DFT results

Task: estimate the r²SCAN+rVV10 result for Sr4LaTe5 in I4/m.
Answer: K0 41 GPa

Q: What does r²SCAN give for Pb15TiO17 in Pmm2?
A: The K0 is 31 GPa.